Computed values

DFT (LDA) run on Au9ZnGa2 in P4/mmm finished: formation energy = -0.1 eV per atom
PET-MAD-S 1.6 (machine-learned potential) run on Al4GaP5 in I-4 finished: formation energy = -0.7 eV per atom